Simulation summary

Crystal & Symmetry & Case & Method & Remark & Result \\
\hline
interstitial Sr atom in fluorinated silicate glass (SiOF) containing 7% F & - & charge state 0, averaged over the lowest-energy site in each cell & DFT (r2SCAN) & the glass is a bond-switching model & Bader charge of Sr 1.70 e; net spin moment 0 μB \\
gaseous bis(cyclopentadienyl)strontium (SrCp2) & - & Sr atom (bonded to 10 C), gas phase, single molecule & r²SCAN on r²SCAN+rVV10 geometries & - & Bader charge of Sr (ground state) 1.53 e; Bader charge of Sr (with the core hole, counting its charge) 1.97 e \\
tetragonal SrTiO3 & I4/mcm & La on Sr's site, charge +1, atom: Sr with 12 O at 2.64 to 2.90 Å, 3.9 Å from the defect & DFT (r2SCAN) & - & Bader charge of Sr (ground state) 1.63 e; change in the Bader charge of Sr (from the perfect crystal) 0.00 e \\
one Sr atom on free-standing monolayer 1H-WS2 with one W vacancy & - & where it lands & r²SCAN+rVV10 & - & Bader charge of Sr 1.56 e; Hirshfeld moment of Sr 0.00 μB; net spin moment 0 μB; shortest Sr-S distance 2.71 Å \\
one strontium atom on an unsupported, defect-free monolayer of 1T-PtSe$_{2}$ & - & in its adsorbed configuration & r²SCAN+rVV10 & - & Bader charge of Sr 1.50 e; Hirshfeld moment of Sr 0.00 μB; net spin moment 0 μB; shortest Sr-Se distance 2.87 Å; shortest Sr-Pt distance 3.05 Å \\
one Sr atom on suspended single-layer 1H-MoS$_{2}$ containing one Mo vacancy & - & in its adsorbed configuration & r²SCAN+rVV10 & - & Bader charge of Sr 1.56 e; Hirshfeld moment of Sr 0.00 μB; net spin moment 0 μB; shortest Sr-S distance 2.71 Å \\
lone Sr atom on a free-standing graphene membrane with a divacancy, 4 of its perimeter carbon atoms being replaced by O & - & in its adsorbed configuration & r²SCAN+rVV10 & - & Bader charge of Sr 1.61 e; Hirshfeld moment of Sr 0.00 μB; net spin moment 0 μB; shortest Sr-O distance 2.27 Å; shortest Sr-C distance 2.52 Å \\
an extra Sr atom in organosilicate glass (SiCOH) with two methyl groups to three Si & - & charge +2, mean over cells & DFT (r2SCAN) & the glass is a bond-switching model & Bader charge of Sr (at the start of migration) 1.74 e; net spin moment (at the start of migration) 0 μB; distance from Sr to its nearest atom (at the start of migration) 2.55 Å; strain energy of the glass (at the start of migration) 1.27 eV \\